formula & symmetry & functional & result \\
\hline
Rb$_{3}$La$_{2}$NdO$_{6}$ (rubidium lanthanum neodymium oxide) & C2/m, no. 12 & DFT (r2SCAN) & electron density of states mass 1.5 m_e; effective density of conduction states at 300 K 4.4e+19 per cm³; distance to the next conduction band 0.62 eV; hole mass 3.8 m_e; hole density of states mass 8.8 m_e; effective density of valence states at 300 K 6.6e+20 per cm³ \\
BaCoRhAs$_{2}$ (barium cobalt rhodium arsenide) & I$\bar{4}$m2, no. 119 & DFT (r2SCAN) & electrons per atom (filled shells, Ba 5p) 6.0; band centre from the Fermi level (filled shells, Ba 5p) -14.07 eV; electrons per atom (filled shells, Co 3d) 7.9; band centre from the Fermi level (filled shells, Co 3d) -2.24 eV; electrons per atom (filled shells, Rh 4d) 8.4; band centre from the Fermi level (filled shells, Rh 4d) -3.14 eV \\
AgAu$_{12}$In$_{6}$ intermetallic & P$\bar{1}$, no. 2 & DFT (r2SCAN) & electrons per atom (filled shells, In 5p) 2.1; band centre from the Fermi level (filled shells, In 5p) -4.07 eV \\
LaAuBi$_{2}$ intermetallic & I4/mmm, no. 139 & r2SCAN+rVV10 & states at the Fermi level 0.40 per eV per atom \\
MgPd$_{2}$In intermetallic & P4/mmm, no. 123 & DFT (r2SCAN) & absorption of a small sphere in water (400 to 700 nm) 36 μm²/μm³; absorption of a small sphere in water (700 to 1350 nm) 1.8 μm²/μm³ \\
ScMg2SnC & P4/mmm & DFT (r2SCAN) & electrons per atom (filled shells, C 2p) 4.0; band centre from the Fermi level (filled shells, C 2p) -2.26 eV \\
Li$_{3}$Sc$_{2}$PuSe$_{6}$ (lithium scandium plutonium selenide) & C2/m, no. 12 & hybrid DFT (HSE06) & calculated least direct gap 2.14 eV \\
La$_{3}$Ni$_{2}$Ru intermetallic & P4/mmm, no. 123 & DFT (r2SCAN) & unscreened plasma energy of free electrons 3.87 eV; least unscreened plasma energy over polarisations 3.69 eV; lowest plasmon 11.20 eV; plasmonic quality −ε1/ε2 at 633 nm 0.07; sunlight absorbed by an opaque piece 41 %; daylight through a 10 nm film 22 % \\